Simulation summary

HSE06 gives a 2D sheet of cobalt(II) iodide (CoI2) (on the lattice of CdI2) a total magnetic moment per atom of 1.00 Bohr magnetons per atom.

LDA gives Mn2PtAl3 (Pmmm) (spins 90° spiral) a total magnetic moment per atom of 0.00 Bohr magnetons per atom.

r2SCAN gives MgTaCo4Ga2 (P4/mmm) (+2.25% uniaxial strain along [110]) a total magnetic moment per atom of 0.20 Bohr magnetons per atom.

WC predicts that Mn2Fe3Al4 (P-3m1) (at 8 GPa) has a total magnetic moment per atom of 0.65 Bohr magnetons per atom.

HSE06 gives PuZn2 (Fd-3m) a total magnetic moment per atom of 1.92 Bohr magnetons per atom.

rSCAN gives TiVF6 (I4/mmm) a total magnetic moment per atom of 0.00 Bohr magnetons per atom.

PBEsol+SOC predicts that CoNiCl6 (P-31m) has a total magnetic moment per atom of 0.13 Bohr magnetons per atom.

vdW-DF2 gives copper(I) hexafluoroantimonate (CuSbF6) (R-3) a total magnetic moment per atom of 0.01 Bohr magnetons per atom.

PBEsol predicts that Ti5Al3 (I4/mcm) (on the lattice of Zr5Al3) has a total magnetic moment per atom of 0.32 Bohr magnetons per atom.

r2SCAN-L gives Pt2Ni (Immm) (spins ferromagnetic) a total magnetic moment per atom of 0.49 Bohr magnetons per atom.

PBEsol+SOC gives DyHgPb (F-43m) a total magnetic moment per atom of 1.46 Bohr magnetons per atom.

PBEsol+SOC gives americium antimonide (AmSb) (R-3m) a total magnetic moment per atom of 0.00 Bohr magnetons per atom.

r2SCAN predicts that TaMn2Ga (P4/mmm) has a total magnetic moment per atom of 0.84 Bohr magnetons per atom.

PBEsol predicts that CeAuGe (P63mc) (-2.4% biaxial strain in the (11-20) plane) has a total magnetic moment per atom of 0.33 Bohr magnetons per atom.

DD-r2SCANH gives CsScMnBr6 (P312) a total magnetic moment per atom of 0.56 Bohr magnetons per atom.

r2SCAN+rVV10 predicts that FeTa2TeS5 (Cm) has a total magnetic moment per atom of 0.26 Bohr magnetons per atom.